First-principles data

Within DFT-r2SCAN, the point defect Zn_In in Ti6MnIn2 [P-62m, No. 189] (1 in 6) is found to have a substitution energy of 0.47 eV.

The point defect Sn_Al in CuZn2AlTe4 [I-42m, No. 121] (1 in 5) was studied in r2SCAN+rVV10, where its substitution energy equals 1.71 eV.

NbCoNiAl [F-43m, No. 216] was studied in PET-OMat-S (machine-learned potential), where its formation energy equals -0.39 eV/atom.

A neutral H interstitial in K4OBr2 [I4/mmm] (35-atom cell) was studied in DFT-HSE06 (remark: doubtful: the k-mesh, or the interpolation on it, may be too coarse), where its calculated widest gap near the Fermi level equals 2.088 eV.

Within vdW-DF2, the (10-10) face of HfPtAl [P-62m, No. 189] (6.1 Å film) is found to have a density of states within about 0.2 eV of the Fermi level of 1.036 states/eV per atom.

Within MS0, K substituting for Sr in SrY2Al9 [R-3m] (1 in 4) is found to have a density of states within about 0.4 eV of the Fermi level of 0.398 states/eV per atom.

The neutral point defect Mo_Se (site 1 of 2) in ordered MoS0.5SeTe0.5 [P-6m2, No. 187] (36-atom cell) was studied in DFT-r2SCAN (remark: doubtful: the moment doesn't fit the electron count, so bands are partly filled on this k-mesh), where its net spin moment of the cell equals 1.375 μB and its largest spin moment on one atom equals 1.046 μB.

A neutral Mg interstitial in Rb2MgZnF6 [P4/mmm] (30-atom cell, from the pure elements) was studied in DFT-r2SCAN, where its formation energy equals 1.74 eV.

The (100) face of TaRh2Zn [I4/mmm, No. 139] (6.1 Å film) was studied in DFT-PBEsol, where its density of states within about 0.2 eV of the Fermi level equals 1.005 states/eV per atom.

The point defect Au_Cu in CuBC4N4 (copper(I) tetracyanoborate) [P-43m, No. 215] (1 in 4) was studied in DFT-HSE06, where its calculated widest gap near the Fermi level equals 4.283 eV and its calculated gap between filled and empty levels equals 4.283 eV.

The (001) face of Ti5VRh6 [Immm, No. 71] (12.1 Å film) was studied in PET-OMat-S (machine-learned potential), where its surface energy equals 2.05 J/m2.

Within TASK, Au substituting for In in delafossite CuInO2 [R-3m] (1 in 7) is found to have a net spin moment of the cell of 2 μB and a largest spin moment on one atom of 0.728 μB.